We ran r²SCAN on GaAlN2 [P3m1, trigonal] and found that its ρ is 4.745 g/cm^3, its average nearest-neighbor distance ⟨d_NN⟩ is 1.910 angstrom, its unit-cell parameter a is 3.147 angstrom, its unit cell dimension c is 15.27 angstrom and its average Ga-site bond length (4 nearest neighbors) is 1.939 angstrom.
We ran GGA-PBEsol on CdZnGeO4 [Pmc2_1, orthorhombic] and found that its ρ is 6.998 g/cm^3, its average nearest-neighbor distance ⟨d_NN⟩ is 1.981 angstrom, its unit-cell parameter a is 2.966 angstrom, its unit-cell parameter b is 5.259 angstrom, its unit cell dimension c is 9.567 angstrom and its average Ge-site bond length (6 nearest neighbors) is 1.934 angstrom.